DFT results

SevenNet-0 (machine-learned potential) run on Ge3Si3N8 (space group C2), biaxial ε_∥ = -0.8%, (001) plane finished: strain energy per atom = 1.951 meV/atom, average in-plane normal stress (+ tensile, − compressive) = -3.718 GPa
PBEsol run on BaSrHfTiO6 (space group Pmmm) finished: volumetric mass density = 6.919 g cm⁻³, average nearest-neighbor distance ⟨d_NN⟩ = 2.156 Å, a-axis lattice constant = 4.052 Å, lattice constant b = 5.692 Å, c-axis length = 5.695 Å, ⟨d⟩ from the Hf site to its 6 NNs = 2.053 Å
LDA run on Ir2Au2Ga3Sn3 (space group Pm) finished: DOS within ~0.2 eV of E_F = 0.281 states/eV per atom
PBE run on TiIn (space group P4/mmm), on the lattice of TiAl finished: DOS within ~0.2 eV of E_F = 0.708 states/eV per atom, Fermi-surface average of v_F = 3.913 10⁵ m/s
PBE run on CaCdHg6S8 (space group P-42m), at 4 GPa finished: harmonic average of the effective mass of holes over crystal directions = 0.170 m₀
PET-MAD-S 1.6+D3(BJ) (machine-learned potential) run on HfZr3O8 (space group Amm2), biaxial ε_∥ = -2%, (001) plane finished: strain energy per atom = 16.72 meV/atom, average in-plane normal stress (+ tensile, − compressive) = -12.39 GPa
PBE run on Hg2Zn2SeTe3 (space group Pm), biaxially strained by +2% in the (001) plane, cell otherwise fixed finished: strain energy per atom = 6.189 meV/atom, average in-plane normal stress (+ tensile, − compressive) = 1.713 GPa
PBEsol run on Na3SbS3 (space group R3c) finished: harmonic average of the effective mass of holes over crystal directions = 1.136 m₀
LDA run on Cd2SSe (space group P-4m2), biaxially strained by +3% in the (110) plane, cell otherwise fixed finished: strain energy per atom = 17.25 meV/atom, average in-plane normal stress (+ tensile, − compressive) = 3.335 GPa
MACE-MPA-0 (machine-learned potential) run on Fe2GaAs (space group P2_1) finished: cell volume per atom = 12.9 Å³/atom
PBE+U run on LiCa2LaTi4O12 (space group I4/mmm), at 8 GPa finished: computed lowest direct bandgap = 2.480 eV
PBEsol run on PbSe, nanosheet finished: a-axis lattice constant = 4.320 Å, average nearest-neighbor distance ⟨d_NN⟩ = 2.788 Å, distance between the outermost atomic planes = 2.837 Å